With DFT-r2SCAN, we obtain for Ag3Cu3P2S8 (P1) a largest linear electro-optic coefficient of 2.41 pm/V, a largest EO figure of merit n³r of 52.1 pm/V and a maximum electro-optic figure of merit n³r/ε (ε along the field) of 5.51 pm/V.
With DFT-r2SCAN, we obtain for the zinc aluminum oxide ZnAl10O16 (R3m) a largest linear electro-optic coefficient of 0.24 pm/V, a largest EO figure of merit n³r of 1.26 pm/V and a maximum electro-optic figure of merit n³r/ε (ε along the field) of 0.15 pm/V.
With DFT-r2SCAN, we obtain for KHTeOF4 (P2_1) a largest linear electro-optic coefficient of 1.71 pm/V, a largest EO figure of merit n³r of 5.61 pm/V and a maximum electro-optic figure of merit n³r/ε (ε along the field) of 0.79 pm/V.
Calculations on YScO2(O2) (Cm) with DFT-r2SCAN yield a largest linear electro-optic coefficient of 3.07 pm/V, a largest EO figure of merit n³r of 24.5 pm/V and a maximum electro-optic figure of merit n³r/ε (ε along the field) of 1.92 pm/V.